Compound; Case; Method; Remark; Energy cost of releasing the etch product from the surface into the gas phase [eV]
CdF2 surface with (111) orientation; reaction Cd* + 2 F* → Cd vacancy + CdF2(g) at a top Cd atom (originally bonded to 7 F), simulation cell with a 1.50 nm² cross-section parallel to the surface; RPBE//r2SCAN+rVV10; not checked against measurements; 2.42
exposed (100) plane of delta-phase ZnCl2; reaction Zn(NMe2)* + Cl* → Zn vacancy + ZnCl(NMe2)(g) at a top Zn atom (originally bonded to 4 Cl), simulation cell with a 1.82 nm² cross-section parallel to the surface; ωB97M-V//r2SCAN+rVV10; not checked against measurements; 3.22
bare amorphous Al2O3; reaction AlCl3(TMEDA)* + 3 H* (on O) → Al vacancy holding 3 H + AlCl3(TMEDA)(g) (TMEDA = tetramethylethylenediamine) at a top Al atom (originally bonded to 3 O), 1.11 nm² cell; HSE06-D3(BJ)//r2SCAN+rVV10; "not checked against measurements; a state may be metastable; one patch of a glass that a learned potential made"; 2.29
adsorbate-free NiO(100); reaction Ni(CH3COO)2* + 2 H* (on O) → Ni vacancy holding 2 H + Ni(CH3COO)2(g) at a top Ni atom (originally bonded to 5 O), simulation cell with a 1.38 nm² cross-section parallel to the surface; rev-vdW-DF2//r2SCAN+rVV10; "not checked against measurements; a structure isn't fully relaxed; another spin state is close in energy"; 2.09
clean w-ZnO(10-10); reaction ZnCl2(PEt3)* + 2 H* (on O) → Zn vacancy holding 2 H + ZnCl2(PEt3)(g) at a top Zn atom (originally bonded to 3 O), simulation cell with a 1.34 nm² cross-section parallel to the surface; r2SCAN+rVV10; "not checked against measurements; a state may be metastable"; 3.55
NiCl2 surface with (10-14) orientation; reaction Ni(THF)2* + 2 Cl* → Ni vacancy + NiCl2(THF)2(g) at a top Ni atom (originally bonded to 5 Cl), simulation cell with a 1.44 nm² cross-section parallel to the surface; rev-vdW-DF2//r2SCAN+rVV10; not checked against measurements; 2.21
(-111)-oriented β-ZrF4 surface; reaction Zr(HCOO)* + 3 F* → Zr vacancy + ZrF3(HCOO)(g) at a top Zr atom (originally bonded to 6 F), simulation cell with a 1.80 nm² cross-section parallel to the surface; rev-vdW-DF2//r2SCAN+rVV10; not checked against measurements; 2.11
amorphous HfO2 with 6.7 F per nm²; reaction Hf(Me2amd)3* + F* → Hf vacancy + HfF(Me2amd)3(g) (Me2amd = N,N'-dimethylacetamidinate) at a top Hf atom (originally bonded to 5 F and 1 O), 1.19 nm² cell; rev-vdW-DF2//r2SCAN+rVV10; "not checked against measurements; a state may be metastable; crowded by its periodic images; one patch of a glass that a learned potential made; the surface is metastable, as it has a lower form"; 4.11